monoclinic HfCoNiSi2 (space group C2/m, monoclinic), point defect v_{Hf} (q = 0), simulation box of 30 atoms / r2SCAN / average outward movement of the atoms coordinating the defect site -0.002 Å / largest host-atom relaxation distance 0.079 Å
trigonal MnCoSeTe (space group P3m1, trigonal) / MACE-MPA-0 (machine-learned potential) / c44 34.47 GPa / Poisson's ratio (Voigt–Reuss–Hill average) 0.309 / longitudinal wave velocity of the polycrystalline aggregate 3.744 km s⁻¹ / vt (polycrystal) 1.968 km s⁻¹ / ΘD (elastic) 247.0 K
(11-20) WC-type NbN surface, 5.9-Å-thick slab / PBE / specific surface energy 2.8 J m⁻²
monoclinic CdHgZn2S4 (space group Pm, monoclinic) / PBEsol+D3 (remark: doubtful: it includes the strain energy of another functional's geometry) / formation energy -0.6 eV per atom